Computed values

Cd2ZnSTe2 (P3m1)
functional: Stillinger-Weber (force field)
mean atomic volume: 28.9 Å^3/atom

trigonal TiTaNbC3 (P3m1, #156), molybdenum replacing tantalum (Mo_Ta), site fraction 1/4
functional: MACE-MPA-0 (machine-learned potential)
substitutional energy: 1.31 eV

rhombohedral CdPbSSe (11-20) (R3m, #160), thickness t = 8.2 Å
functional: DFT-PBEsol
surface energy: 0.38 J/m^2

tetragonal Co2NiSi6 (100) (I4/mmm, #139), thickness t = 3.8 Å
functional: DFT (LDA)
remark: doubtful: it includes the strain energy of another functional's geometry
surface energy: 1.93 J/m^2